According to DFT-r2SCAN, an O atom (neighbours Ga at 1.96 Å (which has 5 O), Zn at 1.96 Å (4 O), In at 2.17 Å (5 O), In at 2.22 Å (5 O); 2.54 Å from the defect) at interstitial H (charge -1; as H on metal; nearest metals In at 1.9 Å, In at 2.0 Å, Zn at 2.2 Å, Ga at 3.2 Å and Zn at 3.3 Å) in amorphous InGaZnO4 of low density (5.53 g/cm³) (remark: such values missed their lab check; a learned potential made the glass; usually not the lowest form at this charge; the sign means little, as η is near 1) has an oxygen-17 quadrupolar coupling C_Q of 2.18 MHz and a η (EFG) of 0.92.